Calculations on monoclinic Y3RuGe3 (C2/m, No. 12) with DFT-r2SCAN yield a plasma frequency of 2.32 eV, a Fermi velocity vF (rms) of 3.27 ×10⁵ m/s, a ρ0 × λ of 31.3 ×10⁻¹⁶ Ω m², a lowest plasma frequency ωp of 2.13 eV, a largest principal plasma frequency of 2.67 eV and a product of bulk resistivity and mean free path (ρ0λ) along the optimal axis of 24.8 ×10⁻¹⁶ Ω m².
With DFT-r2SCAN, we obtain for TlGeAsO6 (P312) a DOS effective mass md* of the conduction band of 0.19 mₑ, a Nc at 300 K of 2e+18 cm⁻³, a hole mass of 5.5 mₑ, a density of states effective mass of holes of 25 mₑ, a VB effective density of states at 300 K of 3.1e+21 cm⁻³ and an E(VB) − E(VB−1) of 0.01 eV.
Calculations on LaTi2Ir2 (I4/mmm) with DFT-r2SCAN yield an average atomic basin volume of lanthanum from Bader analysis of 21.8 Å³, an average atomic basin volume of titanium from Bader analysis of 10.8 Å³ and an average atomic basin volume of iridium from Bader analysis of 28.4 Å³.
With r²SCAN+U shifted to the HSE06 gap, we obtain for Li2CuNiF6 (P21/c) a lowest photon energy with direct absorption coefficient α_dir ≥ 1 μm⁻¹ of 4.58 eV, a calculated absorption onset relative to the band gap of 0.04 eV, a lowest photon energy with direct absorption coefficient α_dir ≥ 10 μm⁻¹ of 6.07 eV, a direct optical absorption coefficient α at λ = 589 nm of 0.00 per μm and an ideal PCE at 0.5 μm absorber thickness (direct transitions only) of 0.0 %.
Calculations on orthorhombic KLaSi(CN2)4 (P21212, No. 18) with DFT-r2SCAN yield a Pugh's ratio B/G of 2.40, a speed of sound (longitudinal) of 5.36 km/s, a transverse wave speed cT of 2.77 km/s, a Debye-averaged speed of sound of 3.10 km/s, a Debye temperature of 362 K and a κ_min of 0.93 W/m·K.
With r²SCAN+U+rVV10, we obtain for Cs2RbNiBr6 (P-3m1) a calculated band gap of 0.0 eV.
With DFT-r2SCAN, we obtain for tetragonal La2ScAu3Ga4 (P-4m2, No. 115) a formation enthalpy of -0.8 eV per atom.
Calculations on cubic Mg4P6N12Te (I-43m, No. 217) with DFT-r2SCAN yield an E(VB) − E(VB−1) of 0.00 eV.